Crystal; Symmetry; System; Method; Remark; Lowest plasmon energy ħω_p (highest-conductivity or averaged polarization) [eV]
nickel indium antimonide Ni₄InSb; Cmcm; -; r2SCAN+rVV10, for the best-conducting or the mean polarisation; above a zero of ε1 at 0.62 eV that is too damped to count; 15.92
La3Ni4; Cmcm; -; r2SCAN+rVV10, for the best-conducting or the mean polarisation; above a zero of ε1 at 0.41 eV that is too damped to count; 12.35
Pr3ZrSb5; P63/mcm; -; r2SCAN, for the best-conducting or the mean polarisation; above a zero of ε1 at 1.14 eV that is too damped to count; 14.93
La₄ON₂; R3̄m; -; r2SCAN, for the best-conducting or the mean polarisation; above a zero of ε1 at 2.30 eV that is too damped to count; 12.28
tantalum aluminum carbide Ta₂Al₄C₅; R3̄m; -; r2SCAN, for the best-conducting or the mean polarisation; -; 1.53
Ta2Si; Pnma; -; r2SCAN+rVV10, for the best-conducting or the mean polarisation; above a zero of ε1 at 1.65 eV that is too damped to count; 21.18
L21 ScPd₂In; -; wavelength: 800, thickness: 10; PBEsol, for the best-conducting or the mean polarisation; above a zero of ε1 at 2.01 eV that is too damped to count; 11.90
Hf9W4S; P63/mmc; -; r2SCAN, for the best-conducting or the mean polarisation; above a zero of ε1 at 0.60 eV that is too damped to count; 20.62
yttrium germanide Y₂Ge₃; Immm; -; r2SCAN, for the best-conducting or the mean polarisation; -; 15.19
zirconium gallium carbide Zr₄GaC₂; Cmcm; -; r2SCAN, for the best-conducting or the mean polarisation; above a zero of ε1 at 1.34 eV that is too damped to count; 18.02
half-Heusler MgNiSb; F-43m; wavelength: 555, thickness: 200; PBEsol, for the best-conducting or the mean polarisation; above a zero of ε1 at 1.64 eV that is too damped to count; 15.00
Zr₂CN; R3̄m; -; r2SCAN, for the best-conducting or the mean polarisation; above a zero of ε1 at 2.10 eV that is too damped to count; 15.39
MoNiP; P-62m; -; r2SCAN, for the best-conducting or the mean polarisation; above a zero of ε1 at 0.32 eV that is too damped to count; 23.77
Bi5S7; C2/m; -; r2SCAN+rVV10, for the best-conducting or the mean polarisation; -; 1.32
antiperovskite Ti₃TlN; -; -; r2SCAN, for the best-conducting or the mean polarisation; above a zero of ε1 at 0.99 eV that is too damped to count; 12.55
Ti2SbP; P63/mmc; wavelength: 555, thickness: 200; PBEsol, for the best-conducting or the mean polarisation; above a zero of ε1 at 0.28 eV that is too damped to count; 18.38
Hf₄CN; Cmmm; -; r2SCAN+rVV10, for the best-conducting or the mean polarisation; above a zero of ε1 at 2.09 eV that is too damped to count; 16.66
Sm₂Rh₃Ga₉ intermetallic; Cmcm; -; r2SCAN, for the best-conducting or the mean polarisation; above a zero of ε1 at 1.05 eV that is too damped to count; 15.59
cubic perovskite SrNiO₃; -; -; r2SCAN, for the best-conducting or the mean polarisation; above a zero of ε1 at 2.94 eV that is too damped to count; 5.30
CaNi₅ intermetallic; P6/mmm; -; r2SCAN, for the best-conducting or the mean polarisation; -; 8.01
tin telluride SnTe₂; P3̄m1; -; r2SCAN, for the best-conducting or the mean polarisation; above a zero of ε1 at 0.86 eV that is too damped to count; 5.95